We ran LAK on r2SCAN geometries on an O atom (bonded to 2 Ga and 1 Zn; 2.95 Å from the defect) at an O vacancy holding one H (charge +1; as H on metal; the missing O was bonded to 1 In, 1 Ga and 2 Zn; nearest metals Zn at 1.9 Å, Zn at 1.9 Å, In at 2.2 Å, Ga at 2.5 Å and Ga at 3.6 Å) in amorphous indium gallium zinc oxide with an atomic ratio of In:Ga:Zn = 1:4:1 (remark: such values missed their lab check; a learned potential made the glass) and found that its quadrupole coupling C_Q of ¹⁷O is 3.47 MHz.
We ran HSE06 on r2SCAN geometries on an O atom (bonded to 3 In; 3.18 Å from the defect) at an O vacancy holding one H (charge -1; as H on metal; the missing O was bonded to 2 In and 2 Ga; nearest metals Ga at 1.6 Å, Ga at 1.7 Å, In at 2.5 Å, In at 2.9 Å and In at 3.5 Å) in amorphous In-Ga-Zn oxide (In:Ga:Zn = 3:2:1) (remark: such values missed their lab check; a learned potential made the glass; metals trap two of the electrons, and in HSE06 such forms are almost never as stable as charge +1; includes a lasting rearrangement of the glass) and found that its quadrupole coupling C_Q of ¹⁷O is 5.41 MHz.
When an O atom (bonded to 3 Ga; 3.95 Å from the defect) at interstitial H (charge +1; as a hydroxyl; nearest metals Ga at 2.4 Å, In at 2.6 Å, In at 2.7 Å, In at 3.0 Å and Ga at 3.1 Å) in amorphous In-Ga oxide (In:Ga = 1:2) is calculated with HSE06 on r2SCAN geometries (remark: such values missed their lab check; a learned potential made the glass), the quadrupole coupling C_Q of ¹⁷O is 5.24 MHz.
When an O atom (bonded to 2 Ga and 1 Zn; 3.97 Å from the defect) at an O vacancy (charge 0; the missing O was bonded to 3 Ga; nearest metals Ga at 1.4 Å, Ga at 1.5 Å, Ga at 2.8 Å, Ga at 3.4 Å and Ga at 3.6 Å) in amorphous Ga-Zn mixed oxide with a molar Ga-to-Zn ratio of 2:1 is calculated with DFT-r2SCAN (remark: such values missed their lab check; a learned potential made the glass; includes a lasting rearrangement of the glass), the quadrupole coupling C_Q of ¹⁷O is 4.95 MHz and the field-gradient asymmetry η is 0.50.
We ran LAK on r2SCAN geometries on an O atom (bonded to 2 In and 1 Ga at 1.81 to 2.11 Å) in amorphous In-Ga mixed oxide with a molar In-to-Ga ratio of 1:5 (undefected host, quenched structure no. 6) (remark: such values missed their lab check; a learned potential made the glass) and found that its quadrupole coupling C_Q of ¹⁷O is 4.90 MHz.
When an O atom (bonded to 4 In at 2.12 to 2.21 Å) in amorphous In-Ga mixed oxide with a molar In-to-Ga ratio of 1:1 (undefected host, quenched structure no. 5) is calculated with LAK on r2SCAN geometries (remark: such values missed their lab check; a learned potential made the glass), the quadrupole coupling C_Q of ¹⁷O is 1.49 MHz.
We ran LAK on r2SCAN geometries on an O atom (bonded to 2 Ga and 2 Zn; 3.34 Å from the defect) at an O vacancy (charge 0; the missing O was bonded to 2 Ga and 1 Zn; nearest metals Zn at 1.5 Å, Ga at 1.6 Å, Ga at 2.5 Å, Zn at 3.0 Å and Ga at 3.3 Å) in amorphous Ga-Zn mixed oxide with a molar Ga-to-Zn ratio of 1:1 (remark: such values missed their lab check; a learned potential made the glass; the sign means little, as η is near 1) and found that its quadrupole coupling C_Q of ¹⁷O is 2.47 MHz.
We ran LAK on r2SCAN geometries on an O atom (bonded to 4 Zn at 1.89 to 2.10 Å) in amorphous Ga-Zn mixed oxide with a molar Ga-to-Zn ratio of 1:5 (undefected host, quenched structure no. 4) (remark: such values missed their lab check; a learned potential made the glass) and found that its quadrupole coupling C_Q of ¹⁷O is -2.67 MHz.
We ran LAK on r2SCAN geometries on an O atom (bonded to 2 Ga and 1 Zn at 1.84 to 1.92 Å) in amorphous Ga-Zn mixed oxide with a molar Ga-to-Zn ratio of 5:1 (undefected host, quenched structure no. 5) (remark: such values missed their lab check; a learned potential made the glass) and found that its quadrupole coupling C_Q of ¹⁷O is 4.54 MHz.
When an O atom (bonded to 4 In; 2.86 Å from the defect) at an O vacancy holding one H (charge +1; as H on metal; the missing O was bonded to 3 In and 1 Zn; nearest metals In at 2.3 Å, In at 2.4 Å, In at 2.4 Å, Zn at 2.7 Å and In at 2.9 Å) in amorphous In-Zn mixed oxide with a molar In-to-Zn ratio of 2:1 is calculated with LAK on r2SCAN geometries (remark: such values missed their lab check; a learned potential made the glass; the structure isn't a minimum in HSE06; includes a lasting rearrangement of the glass; the sign means little, as η is near 1), the quadrupole coupling C_Q of ¹⁷O is 1.44 MHz.
We ran HSE06 on r2SCAN geometries on an O atom (bonded to 1 Ga and 2 Zn; 3.88 Å from the defect) at interstitial H (charge -1; as a hydroxyl; nearest metals Zn at 2.4 Å, In at 2.4 Å, Zn at 2.4 Å, In at 2.5 Å and Zn at 2.9 Å) in amorphous indium gallium zinc oxide with an atomic ratio of In:Ga:Zn = 5:1:6 (remark: such values missed their lab check; a learned potential made the glass; the structure isn't a minimum in HSE06; it may ionize in a larger cell; metals trap two of the electrons, and in HSE06 such forms are almost never as stable as charge +1) and found that its quadrupole coupling C_Q of ¹⁷O is 5.74 MHz.
When an O atom (bonded to 2 In and 1 Zn; to 3 In without the defect; 1.66 Å from the defect) at interstitial H (charge -1; as a hydroxyl; nearest metals Zn at 2.2 Å, In at 2.4 Å, In at 2.6 Å, In at 2.8 Å and Ga at 3.3 Å) in amorphous indium gallium zinc oxide with an atomic ratio of In:Ga:Zn = 2:3:1 is calculated with DFT-r2SCAN (remark: such values missed their lab check; a learned potential made the glass; metals trap two of the electrons, and in HSE06 such forms are almost never as stable as charge +1), the quadrupole coupling C_Q of ¹⁷O is 4.37 MHz and the field-gradient asymmetry η is 0.47.
When an O atom (bonded to 2 In and 1 Ga at 1.83 to 2.18 Å) in amorphous In-Ga oxide (In:Ga = 2:1) (defect-free, quenched sample 6) is calculated with LAK on r2SCAN geometries (remark: such values missed their lab check; a learned potential made the glass), the quadrupole coupling C_Q of ¹⁷O is 4.82 MHz.
When an O atom (bonded to 1 In, 1 Ga and 2 Zn; 3.15 Å from the defect) at an O vacancy holding one H (charge -1; as H on metal; the missing O was bonded to 2 Ga and 2 Zn; nearest metals Ga at 1.6 Å, Zn at 1.7 Å, Zn at 2.0 Å, Ga at 2.5 Å and Zn at 3.4 Å) in InGaZnO<sub>4</sub> quenched into the amorphous state at 3 K ps⁻¹ is calculated with HSE06 on r2SCAN geometries (remark: such values missed their lab check; a learned potential made the glass; it may ionize in a larger cell; metals trap two of the electrons, and in HSE06 such forms are almost never as stable as charge +1), the quadrupole coupling C_Q of ¹⁷O is -2.97 MHz.
When an O atom (bonded to 2 In and 2 Zn; 2.97 Å from the defect) at an O vacancy with one H 2.2 Å away (charge -1; as H on metal; the missing O was bonded to 2 In and 1 Zn; the metals nearest to the vacant site are In at 1.6 Å, Zn at 1.7 Å, In at 2.4 Å, Ga at 3.3 Å and In at 3.5 Å) in amorphous In-Ga-Zn oxide (In:Ga:Zn = 3:1:1) is calculated with DFT-r2SCAN (remark: such values missed their lab check; a learned potential made the glass; it may ionize in a larger cell; metals trap two of the electrons, and in HSE06 such forms are almost never as stable as charge +1), the quadrupole coupling C_Q of ¹⁷O is 2.65 MHz and the field-gradient asymmetry η is 0.79.
When an O atom (bonded to 3 In and 1 Zn; 3.33 Å from the defect) at interstitial H (charge -1; as H on metal; nearest metals In at 1.7 Å, Zn at 2.2 Å, Ga at 3.0 Å, In at 3.1 Å and In at 3.5 Å) in amorphous indium gallium zinc oxide with an atomic ratio of In:Ga:Zn = 10:1:1 is calculated with LAK on r2SCAN geometries (remark: such values missed their lab check; a learned potential made the glass; usually not the lowest form at this charge; includes a lasting rearrangement of the glass), the quadrupole coupling C_Q of ¹⁷O is 2.22 MHz.
When an O atom (bonded to 4 In; to 3 In without the defect; 3.80 Å from the defect) at interstitial H (charge -1; as a hydroxyl; nearest metals In at 2.5 Å, In at 2.5 Å, Zn at 2.5 Å, In at 2.6 Å and In at 2.7 Å) in amorphous indium gallium zinc oxide with an atomic ratio of In:Ga:Zn = 5:1:3 is calculated with LAK on r2SCAN geometries (remark: such values missed their lab check; a learned potential made the glass; it may ionize in a larger cell; metals trap two of the electrons, and in HSE06 such forms are almost never as stable as charge +1; includes a lasting rearrangement of the glass), the quadrupole coupling C_Q of ¹⁷O is 3.99 MHz.
We ran r2SCAN with semicore states on an O atom (bonded to 4 Zn at 1.89 to 2.21 Å) in amorphous In-Zn oxide (In:Zn = 1:3) (defect-free, quenched sample 6) (remark: such values missed their lab check; a learned potential made the glass) and found that its quadrupole coupling C_Q of ¹⁷O is 3.08 MHz.
When an O atom (bonded to 4 In; to 3 In without the defect; 2.73 Å from the defect) at an O vacancy holding one H (charge -1; as H on metal; the missing O was bonded to 4 In; nearest metals In at 1.7 Å, In at 2.4 Å, In at 2.4 Å, In at 2.8 Å and Zn at 3.4 Å) in amorphous In-Zn mixed oxide with a molar In-to-Zn ratio of 5:1 is calculated with LAK on r2SCAN geometries (remark: such values missed their lab check; a learned potential made the glass; metals trap two of the electrons, and in HSE06 such forms are almost never as stable as charge +1), the quadrupole coupling C_Q of ¹⁷O is -1.92 MHz.